| Crystal | Case | Functional | Remark | ⁶⁹Ga isotropic hyperfine coupling constant [MHz] | ⁶⁹Ga principal hyperfine coupling (smallest in magnitude) [MHz] | Intermediate-magnitude principal value of the ⁶⁹Ga hyperfine tensor [MHz] | ⁶⁹Ga hyperfine principal value (largest in magnitude) [MHz] |
|---|---|---|---|---|---|---|---|
| amorphous gallium-zinc oxide (2:1 Ga:Zn) | Ga atom (neighbours O at 1.88, 1.89, 1.90, 1.99 and 2.12 Å; nearest metal Ga at 2.88 Å; 6.07 Å from the defect) at an O vacancy holding one H (charge 0; as H on metal; the missing O was bonded to 2 Ga and 2 Zn; nearest metals Zn at 1.9 Å, Ga at 2.0 Å, Zn at 2.4 Å, Ga at 2.4 Å and Zn at 3.4 Å) | r2SCAN | not checked against measurements; a learned potential made the glass; it may ionize in a larger cell; this method's Ga and In couplings were 30 to 70% too small in two measured radicals; the isotropic part lacks core polarization; this form is never the stable one in HSE06 | 151 | 148 | 148 | 157 |